| Compound | Space group | Case | Method | Result |
|---|---|---|---|---|
| Cs2AgYF6 | P4/mmm | P4/mmm order with 33% unlike pairs | LDA | energy relative to the ordered Fm-3m structure 43.19 meV per atom |
| Au2 Ga3 Ir2 Sn3 | Pm, monoclinic | - | PET-MAD-S 1.6 (machine-learned potential) | incompressibility 97 GPa |